{"compound": "Hf1 O8 Ti2 Zr1", "space_group": "Cm", "system": "V_O^{×} (site 2 of 8), 36-site supercell", "method": "HSE06", "calculated widest gap in the density of states around EF [eV]": 3.213, "calculated occupied-unoccupied gap [eV]": 1.121}